Simulation summary

Task: estimate the r2SCAN+rVV10 result for a substrate-free Hf0.5Zr0.5O2 film 5 cation layers thick, cut parallel to the (101) plane of the tetragonal P42/nmc crystal (layered order with alternate Hf and Zr planes, 3.6 × 3.6 × 5.2 Å reference cell for indices, 1×2 in-plane repeat, no surface passivation) (remark: not checked against measurements; it may have no barrier to the lower form; only metastable).
Answer: surface energy γ (mean of both faces) 1.49 J/m2, energy measured from that of the bulk P21/c monoclinic structure 513.2 meV per cation, E − E_min (E_min: lowest energy found for this film) 5 meV per cation and absolute difference in E_vac between the top and bottom surfaces 0.04 eV

Q: What does RPBE on rescaled PBEsol geometries give for the (113) surface of TiN (Fm-3m) (unreconstructed, vicinal to Ti-ended (111), lowest-energy edge termination in PBEsol at midway chemical potentials, whose least coordinated atom is N with 3 neighbours, with 1.3 more N atoms per period than the crystal and its terraces would have) (remark: not checked against measurements)?
A: The surface energy γ (chemical potentials midway between the pure elements' limits) is 1.94 J/m2.